DFT results

Q: What does PBEsol on r2SCAN geometries give for one impact of a neutral 50 eV Ar atom on H-passivated 2×1 Si(100) surface with each dimer atom capped by a single H (incident at 55° from the normal, on a line that passes 1.74 Å from H 1.4 Å above the top and 0.54 Å from H 1.4 Å above the top, slab at 0 K, at the moment of the greatest force on the projectile) (remark: not checked against measurements; one trajectory, not a mean)?
A: The potential energy (relative to the slab at rest and the projectile far away) is 10.55 eV.